Relaxed structures from a DFT study of the Zn vacancy at the perfect basal screw dislocation in ZnO (P63mc)

They can include metastable forms and reference structures, such as a clean host or a free molecule. Learned potentials proposed many of the starting structures, and made any amorphous part.

The defect in the perfect supercell (O288Zn287, charge +1, net moment 1.9 μB), relaxed in r2SCAN:
575
Lattice="16.8108 -15.6338 0 16.8108 15.6338 0 0 0 12.941" pbc="T T T"
O 18.679 -13.466 0
Zn 14.945 -13.038 0
O 14.937 -11.059 0
O 20.571 -11.061 0
Zn 18.679 -10.495 0.001
Zn 13.071 -10.432 0
O 13.071 -8.454 0
O 18.679 -8.493 0
O 24.286 -8.454 0
Zn 9.334 -7.825 -0.001
Zn 14.941 -7.833 0
Zn 20.539 -7.847 0
O 14.94 -5.854 0
O 20.545 -5.864 0.001
O 9.332 -5.845 0
O 26.154 -5.848 0.001
Zn 7.464 -5.216 0
Zn 13.073 -5.225 0
Zn 18.679 -5.232 0.001
Zn 24.285 -5.224 0.001
O 18.679 -3.253 0
O 7.458 -3.236 0
O 13.072 -3.246 0
O 24.285 -3.246 0.001
O 29.891 -3.242 0.001
Zn 3.703 -2.587 0
Zn 9.328 -2.616 0
Zn 14.942 -2.624 0
Zn 20.546 -2.624 0
Zn 26.152 -2.618 0.001
O 9.329 -0.636 0
O 14.941 -0.644 0
O 20.546 -0.645 0
O 26.148 -0.639 0
O 31.741 -0.633 0
Zn 7.457 -0.015 0
Zn 13.074 -0.015 0
Zn 18.678 -0.018 0
Zn 24.28 -0.014 0
Zn 29.88 -0.005 0.001
O 7.473 1.965 -0.001
O 13.075 1.964 -0.001
O 18.678 1.961 -0.001
O 24.281 1.964 0
O 29.882 1.972 0
Zn 3.725 2.561 0
Zn 9.339 2.594 -0.001
Zn 14.943 2.589 -0.001
Zn 20.546 2.587 0
Zn 26.147 2.596 0
O 9.343 4.573 0
O 14.943 4.567 0
O 20.547 4.566 0
O 26.147 4.574 0
Zn 7.474 5.2 0.001
Zn 13.077 5.198 0
Zn 18.678 5.189 0
Zn 24.279 5.199 0
O 13.076 7.176 0
O 18.678 7.167 0
O 24.279 7.178 0
Zn 9.342 7.806 0
Zn 14.945 7.799 0
Zn 20.547 7.791 0
O 14.945 9.777 0
O 20.546 9.768 0
Zn 13.082 10.412 0.001
Zn 18.678 10.384 0
O 18.677 12.358 -0.001
Zn 14.95 13.02 0.001
O 15.864 -13.664 1.622
Zn 17.75 -13.075 1.608
O 12.136 -11.057 1.618
O 17.732 -11.063 1.637
Zn 15.874 -10.44 1.62
Zn 21.485 -10.438 1.618
O 10.268 -8.452 1.617
O 15.873 -8.459 1.618
O 21.484 -8.457 1.62
Zn 12.137 -7.827 1.617
Zn 17.748 -7.848 1.611
Zn 23.35 -7.829 1.618
O 17.744 -5.864 1.616
O 23.351 -5.85 1.618
O 6.533 -5.85 1.616
O 12.136 -5.848 1.617
Zn 10.269 -5.221 1.617
Zn 15.879 -5.231 1.617
Zn 21.48 -5.231 1.616
Zn 27.089 -5.222 1.618
O 4.656 -3.254 1.615
O 15.876 -3.251 1.617
O 21.481 -3.251 1.617
O 10.266 -3.242 1.616
O 27.089 -3.243 1.618
Zn 6.515 -2.608 1.616
Zn 12.136 -2.619 1.617
Zn 17.744 -2.624 1.617
Zn 23.348 -2.622 1.618
Zn 28.956 -2.615 1.618
O 6.54 -0.63 1.63
O 12.137 -0.64 1.617
O 17.744 -0.645 1.617
O 23.348 -0.643 1.619
O 28.947 -0.636 1.618
Zn 4.649 -0.005 1.611
Zn 10.27 -0.012 1.616
Zn 15.876 -0.017 1.617
Zn 21.48 -0.017 1.618
Zn 27.08 -0.01 1.618
Zn 32.701 -0.008 1.605
O 4.68 1.972 1.625
O 10.274 1.967 1.617
O 15.876 1.961 1.617
O 21.48 1.961 1.618
O 27.081 1.968 1.617
Zn 6.541 2.596 1.617
Zn 12.142 2.593 1.617
Zn 17.744 2.587 1.618
Zn 23.347 2.591 1.617
Zn 28.949 2.599 1.617
O 6.546 4.575 1.621
O 12.143 4.571 1.618
O 17.745 4.566 1.619
O 23.348 4.569 1.618
Zn 10.277 5.201 1.617
Zn 15.877 5.193 1.618
Zn 21.48 5.193 1.619
Zn 27.079 5.203 1.618
O 10.277 7.18 1.618
O 15.876 7.171 1.619
O 21.48 7.171 1.619
Zn 12.145 7.807 1.618
Zn 17.745 7.791 1.619
Zn 23.345 7.805 1.617
O 12.146 9.786 1.619
O 17.745 9.768 1.619
Zn 15.882 10.407 1.616
Zn 21.474 10.407 1.615
O 15.884 12.379 1.611
Zn 17.761 13.046 1.593
O 0.845 -0.695 1.772
O 18.681 -13.663 3.247
Zn 14.94 -13.039 3.237
O 14.935 -11.061 3.239
O 20.549 -11.057 3.238
Zn 13.07 -10.432 3.236
Zn 18.678 -10.438 3.236
O 13.071 -8.453 3.235
O 18.68 -8.457 3.237
O 24.287 -8.452 3.236
Zn 9.335 -7.825 3.235
Zn 14.941 -7.831 3.234
Zn 20.547 -7.832 3.235
O 14.94 -5.852 3.235
O 20.547 -5.853 3.236
O 9.333 -5.846 3.235
O 26.154 -5.847 3.236
Zn 7.465 -5.219 3.233
Zn 13.073 -5.224 3.235
Zn 18.677 -5.231 3.233
Zn 24.285 -5.224 3.236
O 18.678 -3.252 3.235
O 7.461 -3.24 3.23
O 13.071 -3.245 3.234
O 24.286 -3.245 3.236
O 29.897 -3.24 3.234
Zn 3.732 -2.612 3.232
Zn 9.331 -2.617 3.233
Zn 14.941 -2.622 3.234
Zn 20.546 -2.624 3.235
Zn 26.153 -2.618 3.236
O 3.742 -0.632 3.245
O 9.339 -0.637 3.236
O 14.941 -0.643 3.234
O 20.546 -0.645 3.236
O 26.151 -0.639 3.237
O 31.739 -0.631 3.237
Zn 1.874 -0.006 3.214
Zn 7.474 -0.005 3.241
Zn 13.074 -0.014 3.234
Zn 18.678 -0.018 3.236
Zn 24.282 -0.014 3.236
Zn 29.878 -0.006 3.234
O 7.477 1.972 3.238
O 13.075 1.964 3.235
O 18.678 1.961 3.235
O 24.282 1.964 3.235
O 29.879 1.971 3.236
Zn 3.735 2.598 3.232
Zn 9.344 2.598 3.235
Zn 14.943 2.591 3.235
Zn 20.546 2.588 3.235
Zn 26.148 2.595 3.235
O 9.345 4.576 3.237
O 14.944 4.569 3.237
O 20.547 4.567 3.236
O 26.148 4.573 3.236
Zn 7.477 5.203 3.237
Zn 13.078 5.2 3.236
Zn 18.678 5.193 3.237
Zn 24.279 5.2 3.236
O 13.078 7.179 3.236
O 18.679 7.171 3.238
O 24.279 7.179 3.235
Zn 9.343 7.808 3.235
Zn 14.946 7.805 3.236
Zn 20.546 7.8 3.236
O 14.948 9.784 3.236
O 20.546 9.777 3.236
Zn 13.082 10.415 3.235
Zn 18.679 10.407 3.232
O 18.681 12.379 3.228
Zn 14.957 13.025 3.222
Zn 32.695 -0.016 4.844
O 15.884 12.399 4.848
Zn 17.756 13.025 4.84
O 15.876 -13.67 4.853
Zn 17.742 -13.037 4.853
O 12.136 -11.059 4.854
O 17.742 -11.059 4.857
Zn 15.875 -10.435 4.853
Zn 21.484 -10.43 4.853
O 10.269 -8.453 4.852
O 15.875 -8.455 4.853
O 21.484 -8.452 4.854
Zn 12.138 -7.827 4.853
Zn 17.743 -7.831 4.852
Zn 23.351 -7.827 4.853
O 17.743 -5.852 4.853
O 6.534 -5.847 4.852
O 12.137 -5.848 4.853
O 23.351 -5.848 4.854
Zn 10.269 -5.222 4.852
Zn 15.875 -5.226 4.853
Zn 21.481 -5.226 4.853
Zn 27.089 -5.221 4.853
O 4.666 -3.242 4.851
O 10.267 -3.242 4.851
O 15.875 -3.247 4.853
O 21.482 -3.247 4.853
O 27.092 -3.242 4.853
Zn 6.534 -2.615 4.852
Zn 12.137 -2.619 4.852
Zn 17.744 -2.623 4.852
Zn 23.35 -2.62 4.854
Zn 28.961 -2.616 4.851
O 0.945 -0.63 4.864
O 6.541 -0.636 4.856
O 12.14 -0.64 4.852
O 17.743 -0.645 4.853
O 23.349 -0.641 4.854
O 28.954 -0.637 4.856
Zn 4.676 -0.003 4.854
Zn 10.275 -0.01 4.853
Zn 15.876 -0.017 4.852
Zn 21.48 -0.017 4.853
Zn 27.084 -0.011 4.854
O 4.673 1.975 4.854
O 10.276 1.968 4.853
O 15.876 1.962 4.853
O 21.48 1.962 4.853
O 27.082 1.967 4.853
Zn 6.54 2.601 4.853
Zn 12.144 2.595 4.853
Zn 17.744 2.589 4.853
Zn 23.347 2.592 4.853
Zn 28.949 2.598 4.855
O 6.542 4.578 4.854
O 12.145 4.573 4.854
O 17.744 4.567 4.854
O 23.347 4.57 4.853
Zn 10.278 5.204 4.854
Zn 15.878 5.199 4.853
Zn 21.479 5.197 4.854
Zn 27.08 5.203 4.853
O 10.278 7.182 4.854
O 15.878 7.178 4.854
O 21.48 7.176 4.854
Zn 12.146 7.809 4.853
Zn 17.746 7.805 4.853
Zn 23.345 7.807 4.852
O 12.147 9.789 4.853
O 17.746 9.784 4.853
Zn 15.881 10.419 4.851
Zn 21.476 10.412 4.851
O 18.682 -13.659 6.471
Zn 14.943 -13.041 6.47
O 14.94 -11.062 6.471
O 20.549 -11.054 6.471
Zn 13.074 -10.433 6.471
Zn 18.68 -10.431 6.471
O 13.072 -8.454 6.47
O 18.679 -8.453 6.471
O 24.287 -8.451 6.471
Zn 9.336 -7.826 6.47
Zn 14.941 -7.829 6.47
Zn 20.547 -7.828 6.471
O 14.94 -5.85 6.471
O 9.336 -5.847 6.47
O 20.547 -5.849 6.471
O 26.155 -5.846 6.471
Zn 7.467 -5.221 6.47
Zn 13.072 -5.224 6.471
Zn 18.678 -5.227 6.471
Zn 24.286 -5.223 6.471
O 7.468 -3.242 6.47
O 13.071 -3.245 6.47
O 18.678 -3.248 6.471
O 24.288 -3.244 6.471
O 29.895 -3.239 6.471
Zn 3.736 -2.613 6.47
Zn 9.336 -2.616 6.47
Zn 14.941 -2.621 6.471
Zn 20.546 -2.622 6.471
Zn 26.155 -2.618 6.471
O 3.743 -0.634 6.47
O 9.342 -0.637 6.47
O 14.941 -0.642 6.47
O 20.546 -0.643 6.471
O 26.152 -0.639 6.471
O 31.763 -0.634 6.471
Zn 1.88 -0.001 6.47
Zn 7.476 -0.006 6.47
Zn 13.075 -0.013 6.47
Zn 18.677 -0.018 6.471
Zn 24.282 -0.014 6.471
Zn 29.892 -0.011 6.471
O 7.474 1.972 6.47
O 13.076 1.965 6.47
O 18.678 1.961 6.47
O 24.281 1.965 6.47
O 29.884 1.967 6.47
Zn 3.737 2.602 6.47
Zn 9.342 2.598 6.47
Zn 14.944 2.592 6.47
Zn 20.545 2.59 6.47
Zn 26.147 2.595 6.47
O 9.344 4.576 6.471
O 14.944 4.57 6.471
O 20.545 4.568 6.47
O 26.147 4.573 6.47
Zn 7.476 5.205 6.471
Zn 13.079 5.203 6.471
Zn 18.678 5.198 6.471
Zn 24.279 5.201 6.47
O 13.079 7.182 6.471
O 18.679 7.176 6.47
O 24.28 7.18 6.47
Zn 9.344 7.809 6.471
Zn 14.947 7.811 6.47
Zn 20.545 7.807 6.47
O 14.95 9.791 6.471
O 20.545 9.786 6.471
Zn 13.081 10.415 6.471
Zn 18.677 10.416 6.471
O 18.676 12.397 6.47
Zn 14.954 13.019 6.471
O 15.876 -13.67 8.087
Zn 17.742 -13.037 8.088
O 12.136 -11.059 8.086
O 17.742 -11.059 8.084
Zn 15.875 -10.434 8.088
Zn 21.483 -10.431 8.089
O 10.269 -8.453 8.088
O 15.875 -8.455 8.088
O 21.483 -8.452 8.088
Zn 12.138 -7.827 8.087
Zn 17.743 -7.831 8.089
Zn 23.351 -7.827 8.089
O 17.743 -5.852 8.089
O 6.535 -5.847 8.089
O 12.137 -5.848 8.088
O 23.351 -5.848 8.089
Zn 10.269 -5.222 8.089
Zn 15.875 -5.226 8.089
Zn 21.481 -5.226 8.09
Zn 27.089 -5.221 8.09
O 4.666 -3.242 8.089
O 10.268 -3.242 8.09
O 15.875 -3.247 8.088
O 21.482 -3.247 8.089
O 27.092 -3.241 8.089
Zn 6.534 -2.615 8.088
Zn 12.138 -2.619 8.089
Zn 17.744 -2.623 8.089
Zn 23.35 -2.62 8.089
Zn 28.96 -2.616 8.091
O 0.945 -0.63 8.077
O 6.542 -0.636 8.084
O 12.14 -0.64 8.088
O 17.743 -0.645 8.088
O 23.349 -0.641 8.088
O 28.954 -0.637 8.087
Zn 4.676 -0.003 8.086
Zn 10.275 -0.01 8.088
Zn 15.876 -0.017 8.089
Zn 21.48 -0.017 8.088
Zn 27.085 -0.011 8.088
Zn 32.695 -0.016 8.097
O 4.673 1.975 8.087
O 10.276 1.968 8.087
O 15.876 1.962 8.088
O 21.48 1.962 8.087
O 27.082 1.967 8.087
Zn 6.54 2.601 8.087
Zn 12.144 2.595 8.087
Zn 17.744 2.589 8.087
Zn 23.347 2.592 8.088
Zn 28.949 2.597 8.085
O 6.542 4.578 8.088
O 12.145 4.574 8.087
O 17.744 4.567 8.087
O 23.347 4.571 8.088
Zn 10.278 5.204 8.088
Zn 15.878 5.199 8.088
Zn 21.479 5.197 8.087
Zn 27.08 5.203 8.088
O 10.278 7.182 8.088
O 15.878 7.178 8.087
O 21.48 7.176 8.086
Zn 12.146 7.809 8.088
Zn 17.746 7.805 8.087
Zn 23.346 7.807 8.088
O 12.147 9.789 8.089
O 17.746 9.785 8.088
Zn 15.881 10.419 8.091
Zn 21.476 10.412 8.09
O 15.884 12.399 8.094
Zn 17.756 13.024 8.1
O 18.681 -13.664 9.694
Zn 14.94 -13.039 9.703
O 14.935 -11.061 9.702
O 20.549 -11.057 9.704
Zn 13.07 -10.432 9.705
Zn 18.678 -10.438 9.706
O 13.071 -8.453 9.705
O 18.68 -8.457 9.704
O 24.287 -8.452 9.706
Zn 9.335 -7.825 9.705
Zn 14.941 -7.831 9.706
Zn 20.547 -7.832 9.707
O 14.94 -5.852 9.706
O 20.547 -5.853 9.707
O 9.334 -5.846 9.706
O 26.154 -5.847 9.706
Zn 7.465 -5.219 9.708
Zn 13.073 -5.224 9.707
Zn 18.677 -5.231 9.709
Zn 24.285 -5.224 9.707
O 18.678 -3.252 9.707
O 7.462 -3.24 9.711
O 13.071 -3.245 9.707
O 24.286 -3.245 9.706
O 29.897 -3.239 9.709
Zn 3.733 -2.613 9.71
Zn 9.331 -2.617 9.707
Zn 14.941 -2.622 9.707
Zn 20.546 -2.624 9.707
Zn 26.153 -2.618 9.706
O 3.743 -0.632 9.694
O 9.339 -0.637 9.705
O 14.941 -0.643 9.707
O 20.546 -0.645 9.706
O 26.151 -0.639 9.705
O 31.741 -0.631 9.706
Zn 1.875 -0.006 9.726
Zn 7.475 -0.005 9.699
Zn 13.074 -0.014 9.707
Zn 18.678 -0.018 9.706
Zn 24.282 -0.014 9.706
Zn 29.879 -0.006 9.708
O 7.477 1.972 9.702
O 13.075 1.964 9.705
O 18.678 1.961 9.705
O 24.282 1.965 9.705
O 29.879 1.971 9.704
Zn 3.734 2.597 9.708
Zn 9.344 2.598 9.705
Zn 14.943 2.591 9.705
Zn 20.546 2.589 9.705
Zn 26.148 2.595 9.705
O 9.345 4.576 9.705
O 14.944 4.569 9.704
O 20.546 4.567 9.704
O 26.148 4.573 9.705
Zn 7.477 5.203 9.705
Zn 13.077 5.2 9.706
Zn 18.678 5.193 9.704
Zn 24.279 5.2 9.705
O 13.078 7.179 9.706
O 18.679 7.171 9.703
O 24.279 7.179 9.705
Zn 9.343 7.808 9.706
Zn 14.946 7.805 9.705
Zn 20.546 7.8 9.705
O 14.948 9.784 9.705
O 20.546 9.777 9.705
Zn 13.082 10.415 9.708
Zn 18.679 10.407 9.709
O 18.681 12.379 9.712
Zn 14.957 13.025 9.72
O 0.845 -0.697 11.167
O 15.864 -13.664 11.319
Zn 17.75 -13.076 11.333
O 12.136 -11.057 11.323
O 17.732 -11.064 11.304
Zn 15.875 -10.44 11.322
Zn 21.485 -10.438 11.324
O 10.268 -8.452 11.323
O 15.873 -8.459 11.323
O 21.484 -8.457 11.322
Zn 12.137 -7.827 11.323
Zn 17.748 -7.848 11.331
Zn 23.35 -7.829 11.324
O 6.533 -5.85 11.324
O 17.744 -5.864 11.326
O 23.351 -5.85 11.324
O 12.136 -5.848 11.324
Zn 10.269 -5.221 11.324
Zn 15.879 -5.231 11.324
Zn 21.48 -5.231 11.327
Zn 27.089 -5.222 11.325
O 4.656 -3.254 11.326
O 15.876 -3.251 11.324
O 21.481 -3.251 11.325
O 10.266 -3.242 11.325
O 27.089 -3.243 11.324
Zn 6.515 -2.609 11.325
Zn 12.136 -2.619 11.324
Zn 17.744 -2.624 11.324
Zn 23.348 -2.622 11.324
Zn 28.956 -2.615 11.325
O 6.541 -0.631 11.309
O 12.137 -0.64 11.324
O 17.744 -0.645 11.324
O 23.348 -0.643 11.323
O 28.947 -0.636 11.324
Zn 4.651 -0.006 11.328
Zn 10.27 -0.012 11.325
Zn 15.876 -0.017 11.324
Zn 21.48 -0.017 11.323
Zn 27.08 -0.01 11.324
Zn 32.701 -0.008 11.339
O 4.679 1.972 11.316
O 10.274 1.967 11.323
O 15.876 1.961 11.323
O 21.48 1.961 11.322
O 27.081 1.968 11.323
Zn 6.541 2.596 11.322
Zn 12.142 2.593 11.323
Zn 17.744 2.587 11.322
Zn 23.347 2.591 11.323
Zn 28.949 2.599 11.323
O 6.546 4.575 11.321
O 12.143 4.571 11.323
O 17.745 4.566 11.322
O 23.348 4.569 11.323
Zn 10.277 5.202 11.325
Zn 15.877 5.193 11.323
Zn 21.48 5.193 11.322
Zn 27.079 5.203 11.323
O 10.277 7.18 11.324
O 15.876 7.171 11.322
O 21.48 7.171 11.322
Zn 12.145 7.807 11.324
Zn 17.745 7.791 11.322
Zn 23.345 7.805 11.323
O 12.146 9.786 11.324
O 17.745 9.768 11.322
Zn 15.882 10.406 11.326
Zn 21.474 10.407 11.326
O 15.884 12.379 11.331
Zn 17.76 13.044 11.347
O 3.909 -0.694 12.939
